First-principles data

Calculations on a free-standing (100) film of 8 cation layers cut from tetragonal (P42/nmc) Hf0.5Zr0.5O2 (indexed on a 3.6 × 3.6 × 5.2 Å cell, Hf and Zr in alternate planes, with 5 H2O taken up on each face per 37 Å² cell) with r²SCAN+rVV10 (remark: this method missed its lab check; the bare film is only metastable; it may have no barrier to the lower form; only metastable) yield an integral adsorption energy per H2O, starting from the uncovered film (negative for exothermic uptake) of -1.261 eV.